| Compound | Space group | Method | Remark | Formation energy referenced to the P4/mmm phases of Ta<sub>3</sub>Ru<sub>4</sub>Al and Ta<sub>3</sub>Ir<sub>4</sub>Al [meV per atom] |
|---|---|---|---|---|
| Ta<sub>6</sub>Ir<sub>5</sub>Ru<sub>3</sub>Al<sub>2</sub> | I4mm, No. 107 | DFT (r2SCAN) | doubtful: the cell and its end members may not have kept one structure | 35.95 |